Calculated properties

- YGdBr6 (space group C2), sheet, 1 monolayer: PBE+D3(BJ) E_vac − E_CBM 5.11 eV